Simulation summary

Te3SeO8 in C2, monoclinic was studied in GGA-PBEsol, where its average distance from Se to its 4 nearest neighbors equals 1.894 Å.
Within HSE, Mg5STe2Se2 in Cm, monoclinic is found to have an average distance from Se to its 4 nearest neighbors of 2.588 Å and an average distance from Te to its 4 nearest neighbors of 2.765 Å.
Within r²SCAN, AgLiCdSiSe3S in P1, triclinic is found to have an average distance from Se to its 4 nearest neighbors of 2.533 Å.
Within HSE, Hg2Zn2S2TeSe in Cm is found to have an average distance from Se to its 4 nearest neighbors of 2.595 Å and an average distance from Te to its 4 nearest neighbors of 2.715 Å.
Within r2SCAN+D3(BJ), Al2S2Se in C2/m, monoclinic is found to have an average distance from Se to its 4 nearest neighbors of 2.598 Å.
Within GGA-PBEsol, Cu2Mn2Ga2Se5S in P1, triclinic (remark: not the ground state) is found to have an average distance from Se to its 4 nearest neighbors of 2.450 Å.
Rh2P2SeS in P21, monoclinic was studied in HSE, where its average distance from Se to its 4 nearest neighbors equals 2.404 Å and its average distance from S to its 4 nearest neighbors equals 2.359 Å.
Within HSE, Cu4Mg2SiGeSe4S4 in Amm2, orthorhombic is found to have an average distance from Se to its 4 nearest neighbors of 2.445 Å.
Within GGA-PBEsol, Li2AlGaSe4 in Pc, monoclinic is found to have an average distance from Se to its 4 nearest neighbors of 2.476 Å.
LiCd2GaSe2S2 in Fmm2, orthorhombic was studied in GGA-PBEsol, where its average distance from Se to its 4 nearest neighbors equals 2.546 Å.
MgCd3Te2Se2 in Cmm2, orthorhombic was studied in HSE, where its average distance from Se to its 4 nearest neighbors equals 2.669 Å.
Within r²SCAN, Ca2Bi2TeSe3Br2 in Cm, monoclinic is found to have an average distance from Se to its 4 nearest neighbors of 2.937 Å and an average distance from Te to its 4 nearest neighbors of 3.096 Å.
Within HSE, Cd2Zn6SeS5Te2 in Cm is found to have an average distance from Se to its 4 nearest neighbors of 2.522 Å and an average distance from S to its 4 nearest neighbors of 2.439 Å.
Within HSE, Cu4Zn2Si2TeSe7 in P1 is found to have an average distance from Se to its 4 nearest neighbors of 2.420 Å.